Simulation summary

Formula, System, Theory, Remark, Molecular adsorption energy (negative if bound) [eV]
"methylated amorphous SiO2 (a model of SiOCH), with 2.8 Si-CH3 and 1.4 OH per nm², carrying the product of O-H* + Mo(NtBu)2(NMe2)2 → O-Mo(NtBu)2(NMe2)* + HNMe2", "H2 adsorbed, 1.45 nm² cell", HSE06-D3(BJ)//r²SCAN+rVV10, not checked against measurements; one patch of a glass that a learned potential made; the reference surface relaxed to a lower form; the slab may have a lower form, -0.08
bare Ru(0001) surface, "methoxo(methyl)bis(methylcyclopentadienyl)hafnium adsorbed on a full inhibitor layer of trimethoxy(propyl)silane (bound by Si(nPr)(OMe)3 → SiC6H15O3* + ½ H2; 1.9 per nm²), less one molecule per cell,, lateral cell area: 1.57 nm²", optB88-vdW//r²SCAN+rVV10, not checked against measurements, -1.59